Computed values

## rhombohedral LaAlO3, vacancy–Mg complex (V_Al–Mg_Al)
hybrid DFT (HSE06) results
remark: the host may rearrange around Mg_Al–v_Al(+2); a level of Mg_Al–v_Al may be missing
metastable transition level above valence band (+2/+1): 0.61 eV
metastable transition level below conduction band (+2/+1): 4.86 eV